Calculated properties

| compound | space group | expt. | functional | remark | result |
|---|---|---|---|---|---|
| CaCoP$_{2}$O$_{7}$ | #2 | - | r2SCAN+U and HSE06 | - | electronic permittivity 2.85; ionic permittivity 5.88; refractive index 1.69; birefringence 0.017; reflectance below the gap 0.066; electronic polarisability 11.5 Å³ per formula unit |
| Cd$_{4}$Be$_{3}$Si$_{3}$O$_{12}$Te | #218 | - | HSE06 | - | electronic permittivity 3.27; refractive index 1.81; birefringence 0.000; reflectance below the gap 0.083; electronic polarisability 32.6 Å³ per formula unit |
| NH4La(SO4)2 | P21/m | NH4La(SO4)2 (phase not stated): refractive index = 1.655 (least principal value) | HSE06 | - | electronic permittivity 2.60; refractive index 1.61; birefringence 0.030; reflectance below the gap 0.055; electronic polarisability 14.8 Å³ per formula unit |
| alpha-strontium metatantalate | - | - | HSE06 | - | electronic permittivity 4.19; refractive index 2.05; birefringence 0.162; reflectance below the gap 0.118; electronic polarisability 14.6 Å³ per formula unit |
| copper(II) hexafluorozirconate (CuZrF$_{6}$) | #2 | - | HSE06 | - | electronic permittivity 2.22; refractive index 1.49; birefringence 0.028; reflectance below the gap 0.039; electronic polarisability 7.89 Å³ per formula unit |
| In3HfF7 | Cm | - | r²SCAN | has imaginary modes | electronic permittivity 3.43; refractive index 1.85; birefringence 0.179; reflectance below the gap 0.089; electronic polarisability 23.4 Å³ per formula unit; highest polar longitudinal frequency 584 cm-1 |
| SrFe3(CO3)4 | R3 | - | HSE06 | - | electronic permittivity 2.98; refractive index 1.73; birefringence 0.199; reflectance below the gap 0.071; electronic polarisability 20.7 Å³ per formula unit |
| BaYAlSe4 | P21/m | - | HSE06 | - | electronic permittivity 5.68; refractive index 2.38; birefringence 0.087; reflectance below the gap 0.167; electronic polarisability 28.1 Å³ per formula unit |
| La4O4S3 | Amm2 | - | r²SCAN | - | electronic permittivity 5.35; ionic permittivity 12.5; refractive index 2.31; birefringence 0.382; reflectance below the gap 0.157; electronic polarisability 31.2 Å³ per formula unit |
| LiInO2 | I41/amd | - | r²SCAN | - | electronic permittivity 3.96; ionic permittivity 17.8; refractive index 1.99; birefringence 0.003; reflectance below the gap 0.110; electronic polarisability 5.17 Å³ per formula unit |
| silver bichromate (Ag$_{2}$Cr$_{2}$O$_{7}$) | #2 | - | HSE06 | - | electronic permittivity 4.87; refractive index 2.21; birefringence 0.206; reflectance below the gap 0.142; electronic polarisability 19.6 Å³ per formula unit |
| GaCrF6 | R-3 | - | r2SCAN+U and HSE06 | - | electronic permittivity 2.35; ionic permittivity 3.23; refractive index 1.53; birefringence 0.014; reflectance below the gap 0.044; electronic polarisability 6.87 Å³ per formula unit |
| β-Y$_{2}$NCl$_{3}$ | - | - | HSE06 | - | electronic permittivity 3.58; refractive index 1.89; birefringence 0.129; reflectance below the gap 0.095; electronic polarisability 15.2 Å³ per formula unit |
| Tl2Se3 | C2/c | - | r2SCAN and r2SCAN+rVV10 | has imaginary modes | electronic permittivity 13.8; refractive index 3.71; birefringence 0.791; reflectance below the gap 0.331; electronic polarisability 26.7 Å³ per formula unit; highest polar longitudinal frequency 155 cm-1 |
| Y3MnGaS7 | P63 | - | HSE06 | - | electronic permittivity 6.41; refractive index 2.53; birefringence 0.058; reflectance below the gap 0.188; electronic polarisability 38.4 Å³ per formula unit |
| Bi$_{4}$O$_{3}$(BO$_{3}$)$_{2}$ | #14 | - | HSE06 | - | electronic permittivity 4.77; refractive index 2.18; birefringence 0.039; reflectance below the gap 0.138; electronic polarisability 27.2 Å³ per formula unit |
| KSrAsO$_{4}$·8H$_{2}$O | #109 | - | r²SCAN | - | electronic permittivity 2.31; ionic permittivity 2.71; refractive index 1.52; birefringence 0.017; reflectance below the gap 0.043; electronic polarisability 21.5 Å³ per formula unit |
| fluoborite (Mg$_{3}$(BO$_{3}$)F$_{3}$) | - | Mg3(BO3)F3 (phase not stated): refractive index = 1.4858 (at 589 nm, least principal value) | HSE06 | - | electronic permittivity 2.23; refractive index 1.49; birefringence 0.022; reflectance below the gap 0.039; electronic polarisability 7.22 Å³ per formula unit |
| nickel(II) metaphosphate (NiP$_{2}$O$_{6}$) | #15 | - | r2SCAN+U and HSE06 | - | electronic permittivity 2.79; ionic permittivity 3.05; refractive index 1.67; birefringence 0.018; reflectance below the gap 0.063; electronic polarisability 8.91 Å³ per formula unit |
| PbCu$_{2}$O$_{2}$ | #15 | - | HSE06 | - | electronic permittivity 6.62; refractive index 2.57; birefringence 0.109; reflectance below the gap 0.194; electronic polarisability 11.7 Å³ per formula unit |
| Ag$_{2}$AlAsSe$_{4}$ | #82 | - | r2SCAN and r2SCAN+rVV10 | has imaginary modes | electronic permittivity 8.98; refractive index 3.00; birefringence 0.033; reflectance below the gap 0.250; electronic polarisability 35.9 Å³ per formula unit; highest polar longitudinal frequency 352 cm-1 |
| CoGa2O4 | Imma | CoGa2O4 (spinel, Fd-3m): refractive index = 1.98 (single crystal, at 800 nm, ellipsometry) | HSE06 | - | electronic permittivity 3.90; refractive index 1.98; birefringence 0.020; reflectance below the gap 0.107; electronic polarisability 8.43 Å³ per formula unit |
| copper strontium tin selenide (SrCu$_{2}$SnSe$_{4}$) | #23 | - | HSE06 | - | electronic permittivity 6.98; refractive index 2.64; birefringence 0.311; reflectance below the gap 0.203; electronic polarisability 31.7 Å³ per formula unit |
| CuCoTeO$_{6}$ | #7 | - | HSE06 | - | electronic permittivity 6.96; refractive index 2.64; birefringence 0.232; reflectance below the gap 0.203; electronic polarisability 14.3 Å³ per formula unit |